Cohesive energy, by material and method

orthorhombic I (Cmce)
- calculated, the RPA on formation and cohesion (on r2SCAN's orbitals): 1.18 eV/atom
- calculated, diffusion Monte Carlo on cohesion (with LDA's fixed nodes): 1.25 eV/atom
- calculated, r2SCAN: 1.25 eV/atom
- experiment: 1.11 eV per atom (0 K)

rock-salt NbC
- calculated, PBE: 7.97 eV/atom
- calculated, RPA, on the r2SCAN structure: 7.69 eV/atom
- calculated, r2SCAN: 7.66 eV/atom
- experiment: 8.25 eV per atom (NaCl type)
- experiment: 8.16 eV per atom (NaCl type)
- experiment: 8.145 eV per atom (NaCl-type)
- experiment: 1570 kJ/mol, or 8.136 eV per atom (B1)

claudetite I (As2O3)
- calculated, r2SCAN: 4.08 eV/atom
- calculated, RPA, on the r2SCAN+rVV10 structure: 3.96 eV/atom
- calculated, r2SCAN+rVV10: 4.23 eV/atom
- experiment: 4.1007 eV per atom (claudetite, 0 K)

Na2O (Fm-3m)
- calculated, the RPA on formation and cohesion (on r2SCAN's orbitals): 2.92 eV/atom
- calculated, r2SCAN: 3.02 eV/atom
- calculated, PBE: 2.96 eV/atom
- experiment: 210.3 kcal/mol, or 3.04 eV per atom (experimental atomization energy per formula unit)
- experiment: 210.8 kcal/mol, or 3.047 eV per atom (antifluorite)
- experiment: 3.03 eV per atom (heats of formation)

Mo (Im-3m)
- calculated, r2SCAN+rVV10: 6 eV/atom
- calculated, r2SCAN: 5.63 eV/atom
- calculated, PBE: 6.31 eV/atom
- experiment: 6.83 eV per atom (sublimation energy)
- experiment: 157.3 kcal/mol, or 6.821 eV per atom (A2, heat of sublimation at 298 K)

gray As (R-3m)
- calculated, PBE: 2.97 eV/atom
- calculated, r2SCAN+rVV10: 3.06 eV/atom
- experiment: 3 eV per atom

rock-salt BaS (Fm-3m)
- calculated, the RPA on formation and cohesion (on r2SCAN's orbitals): 4.7 eV/atom
- calculated, PBE: 4.6 eV/atom
- calculated, r2SCAN: 4.92 eV/atom
- experiment: 214.6 kcal/mol, or 4.653 eV per atom (rock salt)
- experiment: 918 kJ/mol, or 4.76 eV per atom (heats of formation)
- experiment: 226 kcal/mol, or 4.9 eV per atom (298 K)

InI3 (P21/c)
- calculated, r2SCAN: 2.16 eV/atom
- calculated, r2SCAN+rVV10: 2.33 eV/atom
- experiment: 2.06 eV per atom (heats of formation)

B2 CsI
- calculated, AFQMC on cohesion (with the RPA's size correction): 2.89 eV/atom
- calculated, PBE: 2.55 eV/atom
- calculated, r2SCAN: 2.75 eV/atom
- experiment: 2.68 eV per atom
- experiment: 534 kJ/mol, or 2.77 eV per atom (heats of formation)

Ni (Fm-3m)
- calculated, PBE: 4.76 eV/atom
- calculated, r2SCAN: 4.65 eV/atom
- calculated, r2SCAN+rVV10: 4.91 eV/atom
- experiment: 4.44 eV per atom (extrapolated to 0 K)
- experiment: 4.46 eV per atom (heat of atomization)
- experiment: 102.7 kcal/mol, or 4.454 eV per atom (heat of atomization)
- experiment: 101 kcal/mol, or 4.38 eV per atom (fcc)

rhombohedral Sb (R-3m)
- calculated, r2SCAN: 2.55 eV/atom
- calculated, PBE: 2.7 eV/atom
- calculated, r2SCAN+rVV10: 2.8 eV/atom
- experiment: 264.4 kJ/mol, or 2.74 eV per atom
- experiment: 262 kJ/mol, or 2.72 eV per atom (heat of atomization)

fcc NbH2
- calculated, r2SCAN: 3.97 eV/atom
- calculated, PBE: 4.09 eV/atom
- calculated, r2SCAN+rVV10: 4.1 eV/atom
- experiment: 4.13 eV per atom

BaSO4 (Pnma)
- calculated, r2SCAN: 5.15 eV/atom
- calculated, r2SCAN+rVV10: 5.3 eV/atom
- calculated, diffusion Monte Carlo, on the r2SCAN structure: 5.09 eV/atom
- experiment: 2929 kJ/mol, or 5.06 eV per atom (298 K, enthalpy of atomisation at 298.15 K)

α-Ti (P63/mmc)
- calculated, r2SCAN+rVV10: 4.9 eV/atom
- calculated, PBE: 5.28 eV/atom
- calculated, r2SCAN: 4.67 eV/atom
- experiment: 469.9 kJ/mol, or 4.87 eV per atom
- experiment: 473 kJ/mol, or 4.9 eV per atom (298 K)
- experiment: 4.86 eV per atom (0 K)
- experiment: 4.85 eV per atom (α (hcp))

coesite (SiO2) (C2/c)
- calculated, diffusion Monte Carlo on cohesion (with LDA's fixed nodes): 6.5 eV/atom
- calculated, r2SCAN: 6.46 eV/atom
- calculated, r2SCAN+rVV10: 6.55 eV/atom
- experiment: 1853.9 kJ/mol, or 6.4049 eV per atom (coesite, 298 K, enthalpy of atomisation from thermochemical data)
- experiment: 6.3685 eV per atom (coesite, 0 K)

antifluorite K2Se (Fm-3m)
- calculated, r2SCAN+rVV10: 2.81 eV/atom
- calculated, PBE: 2.56 eV/atom
- calculated, r2SCAN: 2.71 eV/atom
- experiment: 2.7 eV per atom (heats of formation)
- experiment: 175 kcal/mol, or 2.53 eV per atom (298 K)